Within r2SCAN on HSE06 geometries, a vanadium-on-silicon substitution paired with the hydrogen interstitial in 4H-SiC in P6_3mc (4H polytype, charge -2, spin 1, on the quasi-cubic site of Si, about Cs symmetry, nucleus: Si with 4 C at 1.82 to 1.91 Å, 3.08 Å from the atom with the most spin, mean of 2 alike) (remark: the isotropic part lacks core polarization) is found to have an isotropic hyperfine constant a(²⁹Si) of -17.5 MHz and an anisotropic part b of the silicon-29 hyperfine interaction (where A∥ = a + 2b) of -0.77 MHz.